1. ZnCdS2 in #160, -1.6% uniaxial deformation along [0001]: PBEsol on HSE06 bands with spin–orbit coupling orientation-averaged electron mobility at 300 K 404.3 cm²/(V s), μ_e along the stress axis at 300 K 412.6 cm²/(V s), average electron mobility perpendicular to the stress at 300 K 400.1 cm²/(V s), directionally averaged hole mobility at 300 K 33.40 cm²/(V s), hole mobility along the stress direction at 300 K 19.89 cm²/(V s), 300 K mobility of holes averaged over directions perpendicular to the stress 40.16 cm²/(V s)
2. Ba2CaSe3 in P-3m1: PBEsol on HSE06 bands with spin–orbit coupling orientation-averaged electron mobility at 300 K 43.53 cm²/(V s), electron mobility in the ab plane at 300 K 43.63 cm²/(V s), mobility of electrons parallel to the c axis at T = 300 K 43.33 cm²/(V s)
3. CaLiSb in #129: PBEsol on HSE06 bands with spin–orbit coupling orientation-averaged electron mobility at 300 K 59.66 cm²/(V s), electron mobility in the ab plane at 300 K 75.95 cm²/(V s), mobility of electrons parallel to the c axis at T = 300 K 27.09 cm²/(V s), directionally averaged hole mobility at 300 K 148.4 cm²/(V s), hole drift mobility μ_p (⊥ c, T = 300 K) 193.1 cm²/(V s), mobility of holes in the c direction at 300 K 59.02 cm²/(V s)
4. GeSi7 in Pm: PBEsol on HSE06 bands with spin–orbit coupling orientation-averaged electron mobility at 300 K 1394 cm²/(V s), directionally averaged hole mobility at 300 K 1995 cm²/(V s)